Calculated properties

| compound | symmetry | case | theory | remark | result |
|---|---|---|---|---|---|
| W2Ga5 | P4/mbm | (110) surface, ending in WGa2 over 2 Ga | r2SCAN meta-GGA | - | work function Φ 4.87 eV |
| Ca2SnGe2(110) surface | P4/mbm | a half-occupied layer of Sn termination above Ca | r2SCAN meta-GGA | - | work function Φ 3.60 eV |
| Sr3In2P4 | Pnnm | In-site vanadium, in the growth limit that most favours this defect | r2SCAN+rVV10 with HSE06 band edges | - | formation energy at the VBM for charge state +2 0.30 eV; formation energy at the VBM for charge state +1 0.47 eV; formation energy at the VBM for charge state 0 1.06 eV; formation energy at the VBM for charge state -1 2.38 eV; formation energy at the VBM for charge state -2 4.35 eV |
| ZrSiO4 | I41/amd | H–vacancy defect pair (H_i–v_O) | r2SCAN meta-GGA | - | E(-1/-2) - E_VBM 4.74 eV; E(-2/-3) - E_VBM 5.33 eV |
| Ba5Si2N6 | P212121 | missing N atom (v_N), Wyckoff position 4a (0.16, 0.74, 0.71) | DD-RSH-CAM | further charges may be stable | E(+3/+2) - E_VBM 1.16 eV; E_CBM - E(+3/+2) 1.68 eV; E(+2/+1) - E_VBM 1.50 eV; E_CBM - E(+2/+1) 1.34 eV |
| Ca2Ta2O7(110) surface | Fd-3m | a half-occupied layer of O termination above a half-occupied layer of CaTa, a half-occupied layer of O and CaTaO3, from the bulk band edges | r2SCAN meta-GGA | - | ionization potential (IP) 5.52 eV |
| Cu2In2Se3S(110) surface | C2 | Cu termination above Se, from the bulk band edges | r2SCAN meta-GGA | - | ionization potential (IP) 5.03 eV |
| CaIn2P2 | P63/mmc | missing P atom (v_P), in the growth limit that most favours this defect | r2SCAN with HSE06 band edges | - | formation energy with the Fermi level at midgap 1.54 eV |